amorphous SiO$_2$ with 4.1 OH/nm², band of the O-H stretch of OH bonded to Si (one mode per cell) at the reacting site after the step O-H* + O-Ru(EtCp)* → (O)2Ru* + EtCpH (earlier: Ru(EtCp)(dmpd) binds at O-H and loses dmpd as Hdmpd; dmpd = 2,4-dimethylpentadienyl), cell covering 1.5 square nanometres by r2SCAN+rVV10 (remark: one small patch, and a learned potential made the glass; the product may have lower forms) -> average interatomic distance in the bonds that stretch 0.961 Å, Cartesian interatomic force constant along the bond 50.3 eV/Å²